At the r2SCAN molecular dynamics level, the N PKA in aluminum nitride (P63mc) (wurtzite structure, bonded to 4 Al, 192-atom cell at 0 K, kicked about 3° off [10-10], 59° from pointing at a bonded neighbour, on a line that passes 0.5 Å from the Al atom 3.6 Å ahead) (remark: not checked against measurements; from the kinematics of one head-on collision with a free atom) shows a minimum incident Xe ion energy to transfer the threshold displacement energy (any surviving defect) of 43.1 eV and a knock-on threshold Eth (incident electron energy, any stable defect) of 88.1 keV.
At the r2SCAN+rVV10 level, the reaction B-O + H2O → B-OH + H-O of one molecule with one B-O bond in Si28B6P4O75 glass (a borophosphosilicate with Si, B and P in the atomic proportions 14:3:2) (at one 1.37 Å bond picked as typical, with the attacked B bonded to 3 O, and the leaving O to 1 B and 1 Si at an angle of 138° to the bond, at the transition state) (remark: the glass is a bond-switching model) shows a q_Bader(attacked B) of 2.44 e, a net atomic charge of the leaving O from Bader analysis of -1.55 e, a net Bader charge on the reacting molecule's O of -1.36 e and a QTAIM charge of the transferred H atom of 0.65 e.
At the rev-vdW-DF2 level, adsorbed N2H4 on Mo(321) shows a smallest bond length between N of the adsorbate and Mo of the surface of 2.28 angstrom, a r_max(N–H), adsorbate-internal bonds of 1.04 angstrom and an intra-adsorbate N–N bond length of 1.47 angstrom.
According to LC-ωPBE-D3(BJ)/SMD//B3LYP-D4, the aqueous Si(SiH3)2(OH)-SiH3 + H2O reaction assisted by H3PO4 (Si–Si cleavage in a cluster model of silicon) (3 further explicit waters, etchant at 1 mol/L, direct path with no adduct) (remark: this method missed its lab check) has a Gibbs energy at 25 °C of the activated complex (forming Si···O, breaking Si···Si, transfer of 3 H) minus that of the isolated reactants of 135.8 kJ/mol and a Gibbs free energy of the product complex relative to the separated reactants at 25 °C of -53.6 kJ/mol.
According to HSE06, a Cu-on-Ga substitution in wurtzite gallium nitride (P63mc) (charge +1, spin 3/2, about C3v symmetry, nucleus: Ga with 4 N at 1.94 to 1.96 Å, 6.37 Å from the atom with the most spin, mean of 6 alike) has an integrated spin magnetization in the atom's Voronoi volume of 0.001 electrons and a d-orbital spin population in the atom's PAW sphere of 0.001 electrons.
According to r2SCAN-D4//ωB97X-D3(BJ), the gas-phase dissociative electron attachment e⁻ + AlMe2(OEt) → AlMe2⁻ + OEt (remark: not checked against measurements; a structure keeps a stray imaginary mode) has a thermochemical reaction threshold ΔE(0 K) of 3.97 eV.
At the r²SCAN level, an O atom (bonded to 2 In, 1 Ga and 1 Zn; 3.58 Å from the defect) at interstitial H (charge +1; as a hydroxyl; nearest metals In at 2.4 Å, In at 2.8 Å, In at 2.8 Å, In at 2.9 Å and Ga at 3.0 Å) in amorphous indium gallium zinc oxide with an atomic ratio of In:Ga:Zn = 4:1:1 (remark: not checked against measurements; a learned potential made the glass; without the cell's charged background, about 0.2 eV higher per unit of positive charge; with the core hole its sign may differ) shows an initial-state O 1s core-level binding energy shift relative to the O average in the defect-free film of 0.17 eV and an O 1s binding energy shift in the initial-state approximation, relative to the same atom without the defect of -0.01 eV.
At the RPBE//rev-vdW-DF2 level, the reaction RhF6* + BH2* → RhF5* + BH2F* on Rh(111) (remark: this method puts whole depositions too far uphill) shows a ΔE_rxn (species adsorbed separately) of -0.58 eV.
According to a mean-field microkinetic model on r2SCAN+rVV10//rev-vdW-DF2 (worse than guessing on published processes), thermal ALD of NiSi2 on Si-terminated NiSi2(111) using NiCp2 followed by SiH3Cl (doses: 10 Pa for 2 s then 100 Pa for 10 s, with 5 s purges) (remark: this model missed its lab check; growth from the precursor alone may be false; the model has no sink for the precursor's carbon, so any that stays limits growth; some by-products' volatility is assumed; saturation is unsure, as dense layers rebuild the surface; self-limited growth) has a net Ni growth per cycle at 400 °C of 3.0 atoms/nm² and a net Si growth per cycle at 400 °C of 6.0 atoms/nm².
According to r2SCAN on r2SCAN+rVV10 geometries, a C atom (in C7H18NSi, which has no bond to the surface; bonded to 2 H and 2 C; one of 2 alike) of reacted trimethyl(pyrrolidino)silane (turned into C7H18NSi (with H from the slab, with no bond to the surface)) on TiN(111), with a full layer of O in the places of the next N, and H on one O in three (coverage 1.08 per nm²) (remark: an idealized termination; other products may be lower; the hole is probably overscreened in this small cell; a charge-transfer final state, so the main line may lie higher) has a Bader charge of C with the core hole (hole charge included) of -1.09 e and an increase in the adsorbate's Bader electron population with the core hole (an overestimate of the charge transfer) of 0.60.
At the PBEsol on rescaled r2SCAN geometries level, an excess oxygen atom in a-Ti35Si22N43 (in one cell, at the highest saddle of the easiest endless path, with nearby atoms Si 1.70, Ti 1.98, Ti 2.09 Å away, without zero-point energy) (remark: not checked against measurements; for H in metallic glasses such barriers are mostly above the measured ones; a learned potential made the glass) shows an activation energy of permeability (per atom, from triplet-state O2 gas) of -2.41 eV.
At the DD-RSH-CAM level, As on Zn's site in wurtzite ZnO (P63mc) (remark: the host's gap may be too wide) shows an ε(3+/+) − Ev of 2.99 eV and an Ec − ε(3+/+) of 0.95 eV.
According to LAK on r2SCAN geometries, an O atom (bonded to 4 In; 2.29 Å from the defect) at an O vacancy (charge +2; the missing O was bonded to 4 In; nearest metals In at 1.8 Å, In at 2.2 Å, In at 2.2 Å, In at 2.8 Å and In at 3.6 Å) in amorphous indium gallium zinc oxide with an atomic ratio of In:Ga:Zn = 5:1:6 (remark: such values missed their lab check; a learned potential made the glass; includes a lasting rearrangement of the glass; the sign means little, as η is near 1) has a nuclear quadrupole coupling constant C_Q of ¹⁷O of 1.75 MHz.
According to r²SCAN, an O atom (bonded to 2 In and 2 Zn; 3.36 Å from the defect) at an O vacancy holding one H (charge -1; as H on metal; the missing O was bonded to 2 In and 2 Zn; nearest metals Zn at 1.9 Å, In at 1.9 Å, Zn at 2.3 Å, In at 2.6 Å and Zn at 3.7 Å) in amorphous In-Ga-Zn oxide (In:Ga:Zn = 2:1:3) (remark: not checked against measurements; a learned potential made the glass; it may ionize in a larger cell; metals trap two of the electrons, and in HSE06 such forms are almost never as stable as charge +1; without the cell's charged background, about 0.2 eV higher per unit of positive charge; with the core hole its sign may differ) has an initial-state O 1s core-level binding energy shift relative to the O average in the defect-free film of -0.57 eV and an O 1s binding energy shift in the initial-state approximation, relative to the same atom without the defect of -0.09 eV.
According to r2SCAN+rVV10, WZ Al0.67Sc0.33N(0001) between (0001)-oriented ruthenium plates with no voltage across them (8 cation planes thick, ordered alloy with zigzag chains of the rarer cation, hcp Ru strained to fit the film, abrupt single-domain model) (remark: not checked against measurements) has an out-of-plane polarization Pz of the film's central structure, evaluated at zero field with the nonpolar layered hexagonal phase as the reference of 108.4 μC cm⁻², an electric displacement field (D) at the film midplane of 109.3 μC cm⁻², a mid-film strain along the film normal, referenced to bulk with identical in-plane lattice constants of 0.4 % and an average out-of-plane polar off-centering of cations relative to anions in the bulk of 0.50 angstrom.
At the HSE06 on r2SCAN+rVV10 geometries level, zinc blende GaN co-doped with 8.33% Ca and 8.33% Si on the cation sites (stress-free, one quasi-random Ga40Ca4Si4N48 cell) (remark: not checked against measurements) shows an energy relative to the wurtzite phase of 0.2 meV per formula unit.
According to optB88-vdW//rev-vdW-DF2, CHC* → CH* + C* on Si-terminated CoSi2(111) (remark: the same calculation in rev-vdW-DF2 missed its lab check) has an activation energy from the adsorbed reactant of 1.94 eV.
At the HSE06 ΔSCF on r2SCAN+rVV10 geometries level, a Cl atom (bonded to Si; accepting an H bond from O; one of 2 alike) of intact adsorbed SiCl2 on a-SiO2 with OH coverage of 4.1 nm⁻² (coverage 0.69 per nm²) (remark: its lab check passed, but had no case like this; one small patch, and a learned potential made the glass; the surface is metastable, as it has a lower form; at best metastable, as a reacted form is lower) shows a Cl 2p3/2 binding energy (referenced to the vacuum level of the adsorbate-free surface, calibrated to one measured line) of 204.80 eV.
According to r²SCAN, an O atom (bonded to 2 Ga and 1 Zn; 2.59 Å from the defect) at an O vacancy holding one H (charge +1; as H on metal; the missing O was bonded to 1 Ga and 2 Zn; nearest metals Ga at 1.7 Å, Zn at 1.8 Å, Zn at 2.4 Å, Zn at 3.3 Å and Zn at 3.4 Å) in amorphous InGaZnO4 of low density (5.53 g/cm³) (remark: such values missed their lab check; a learned potential made the glass) has a nuclear quadrupole coupling constant C_Q of ¹⁷O of 4.80 MHz and an electric field gradient asymmetry parameter of 0.28.
According to ωB97M-V/SMD//B3LYP-D4 with 12 explicit outer waters, the [Ru(HO2)2(H2O)4]⁺ cation in water (octahedral, doublet, ligand bound by 2 O, protonated at O ×2; ligand, in any protonation state: peroxide) has an intrinsic atomic orbital charge summed over the explicit outer waters of 0.45 e.
At the HSE06-D3(BJ)//r2SCAN+rVV10 level, the etch step (*Si)GeH(OH)2 + HCl(g) → *SiH + GeHCl(OH)2(g) (HCl breaking the last Ge-Si back bond) on Si(111) surface with each topmost Si atom bonded to one H atom (1.15 nm² cell) (remark: its k-points omit Γ, so the gap may be too wide) shows a calculated pre-reaction bandgap of the thin slab with surface states of 1.85 eV, a pre-reaction highest occupied energy level of the slab with respect to vacuum of -5.38 eV, an E_LUMO − E_vac of the slab before reaction of -3.52 eV, a calculated energy gap Eg of the thin slab with its surface states at the transition state of 1.86 eV, a calculated HOMO–LUMO gap of the thin slab after the step (including surface states, any gaseous product removed) of 1.85 eV and an E_HOMO − E_vac of the slab (after the step, any gaseous product desorbed) of -5.27 eV.
At the LDA level, Zr-substituted AlN in the zinc blende structure, 6.25% of cation sites, charge-balanced by empty cation sites (2.08% of cation sites) (stress-free, one quasi-random Al44Zr3N48 cell) (remark: not checked against measurements) shows an a-axis lattice parameter of 4.382 angstrom.
At the r2SCAN+rVV10 level, the reaction C4H4N* + H2 → pyrrole + H* at a full inhibitor layer of pyrrole (bound by pyrrole → C4H4N* + ½ H2; 4.0 per nm²) on clean (111) surface of copper (1.48 nm² cell) shows a zero-point energy difference between the transition state and the separated reactants of 0.07 eV.
At the r²SCAN level, nickel monoaluminide (Pm-3m) (under a constant hydrostatic pressure of 4 GPa, in tension along [111], other stresses relaxed, stress and strain counted from the hydrostatic state) (remark: past the first instability in r2SCAN) shows a volume strain εV in tension at ε = 30% of 15.1 % and a volume strain εV in tension at ε = 32.5% of 16.0 %.